Simulation summary

According to HSE06, Sn8PtHg3 (Pm-3m, #221) (fixed Zn3PtSn8 cell) (remark: doubtful) has a density of states within about 0.4 eV of the Fermi energy of 0.450 states/eV per atom.

At the HISS level, In2ScTi5Ag4 (I4/mmm) shows a density of states within about 0.4 eV of the Fermi energy of 0.442 states/eV per atom, a spin polarization around the Fermi energy of 3.29 % and a maximum spin magnetic moment on a single atom of 1.631 μB.

At the r²SCAN level, Pd3O8 (R-3, #148) shows a density of states within about 0.4 eV of the Fermi energy of 0.461 states/eV per atom.

According to PBEsol, Ta2NbRu6Pt3 (C2/m) has a density of states within about 0.4 eV of the Fermi energy of 0.729 states/eV per atom.

According to LDA, InCuAuY (Imm2, #44) has a density of states within about 0.4 eV of the Fermi energy of 0.390 states/eV per atom.

According to WC, Bi2Sc3S (C2/m, #12) has a density of states within about 0.4 eV of the Fermi energy of 0.469 states/eV per atom.

According to WC, Pt2PdZrSc2 (C2/c, #15) has a density of states within about 0.4 eV of the Fermi energy of 0.540 states/eV per atom.

According to optB88-vdW, Ag2PdY3 (P4/mmm, #123) has a density of states within about 0.4 eV of the Fermi energy of 0.777 states/eV per atom.

According to PBEsol, CrCuSrAs2 (F222, #22) has a density of states within about 0.4 eV of the Fermi energy of 0.468 states/eV per atom, a spin polarization around the Fermi energy of 72.39 %, a highest Gamma-point phonon wavenumber of the calculated cell of 267.6 cm^-1 and a maximum spin magnetic moment on a single atom of 2.741 μB.

At the PBEsol level, Mn4Pd3Pt (I4/mmm, #139) (-3.6% uniaxial deformation along [100]) shows a density of states within about 0.4 eV of the Fermi energy of 0.610 states/eV per atom, a highest Gamma-point phonon wavenumber of the calculated cell of 248.8 cm^-1, a maximum spin magnetic moment on a single atom of 3.595 μB and a uniaxial tensile stress (negative in compression) of -5.107 GPa.

At the r²SCAN level, MoSi2C3 (P63mc) shows a density of states within about 0.4 eV of the Fermi energy of 0.287 states/eV per atom.

According to LDA, PbPd2Ca (Immm, #71) has a density of states within about 0.4 eV of the Fermi energy of 0.475 states/eV per atom.

According to PBEsol, Ru2CaS5O (Cm, #8) has a density of states within about 0.4 eV of the Fermi energy of 0.450 states/eV per atom and a highest Gamma-point phonon wavenumber of the calculated cell of 497.0 cm^-1.

At the LDA level, Nb5TaS6 (P-31m, #162) shows a density of states within about 0.4 eV of the Fermi energy of 0.580 states/eV per atom and an enthalpy of mixing ΔH_mix from the P63/mmc end members NbS and TaS of -2.092 meV atom⁻¹.

According to PBEsol, Ir3Co5Nb4 (P2/m, #10) has a density of states within about 0.4 eV of the Fermi energy of 1.415 states/eV per atom, a spin polarization around the Fermi energy of -4.78 % and a highest Gamma-point phonon wavenumber of the calculated cell of 357.1 cm^-1.

According to PBEsol, Al4Ag3CuMg4 (P2/m, #10) has a density of states within about 0.4 eV of the Fermi energy of 0.269 states/eV per atom, a G_VRH of 44.76 GPa, a VRH Young's modulus of 113.8 GPa, a highest Gamma-point phonon wavenumber of the calculated cell of 411.4 cm^-1, an enthalpy of mixing ΔH_mix from the Imma end members MgCuAl and MgAgAl of 4.019 meV atom⁻¹ and a Voigt-Reuss-Hill Poisson ratio ν_VRH of 0.271.